DFT results

With r2SCAN, we obtain for a (010) slab of C4MoTi3 (C2/m, #12) (4.6 Å thick film) a WF of 4.1 eV. With HSE06, we obtain for a (100) slab of Al2Pd5Y (I4/mmm, #139) (10.2 Å thick film) a WF of 4.3 eV.